{"formula": "orthorhombic Cs2GeF2Br2Cl2", "sg": "Fmmm", "xc": "HSE06", "formation enthalpy [eV/atom]": -1.86}